Calculated properties

CaUAs2 (R-3m) by r2SCAN+rVV10 => quadrupole coupling size (As) 8.15 MHz, highest NQR line (As) 4.68 MHz
La$_2$Mo$_2$O$_7$ (I4$_1$/a) by r2SCAN+U => quadrupole coupling size (Mo) 5.26 MHz, highest NQR line (Mo) 1.44 MHz
Sc$_2$Ni$_2$Ga (Immm) by r2SCAN => quadrupole coupling size (Ni) 23.0 MHz, highest NQR line (Ni) 11.5 MHz, field gradient Vzz (Ga) 8.52 ×10²¹ V/m², field gradient's asymmetry (Ga) 0.60, quadrupole coupling size (Ga) 35.2 MHz, highest NQR line (Ga) 18.6 MHz
ScGeMoO$_6$ (P4$_2$nm) by r2SCAN+U => quadrupole coupling size (Ge) 14.9 MHz, highest NQR line (Ge) 2.28 MHz, field gradient Vzz (Mo) 9.01 ×10²¹ V/m², field gradient's asymmetry (Mo) 0.70, quadrupole coupling size (Mo) 4.80 MHz, highest NQR line (Mo) 1.33 MHz
MgCoNi (Imma) by r2SCAN => quadrupole coupling size (Co) 51.1 MHz, highest NQR line (Co) 10.8 MHz, field gradient Vzz (Ni) 3.79 ×10²¹ V/m², field gradient's asymmetry (Ni) 0.59, quadrupole coupling size (Ni) 14.9 MHz, highest NQR line (Ni) 7.84 MHz
ZrTiCS (P6$_3$mc) by r2SCAN => quadrupole coupling size (S) 4.06 MHz, highest NQR line (S) 2.03 MHz
AuNbS$_2$ (P6$_3$/mmc) by r2SCAN => quadrupole coupling size (S) 9.03 MHz, highest NQR line (S) 4.52 MHz
Na$_2$CuSbS$_3$ (P2$_1$/c) by r2SCAN => quadrupole coupling size (Sb) 332 MHz, highest NQR line (Sb) 99.1 MHz